| Compound | Space group | Case | Theory | Density of electronic states g(E) within roughly 0.4 eV on either side of the Fermi level [states/eV per atom] |
|---|---|---|---|---|
| alpha-pentatantalum trisilicide | I4/mcm | - | LDA | 0.377 |
| WCu9Al2 | P-3m1 | at 2.5 GPa | PBE | 0.323 |